Simulation summary

A 2D sheet of VReS4 (in-plane εxx = εyy = +1%) was studied in BLYP, where its ionization potential equals 5.35 eV.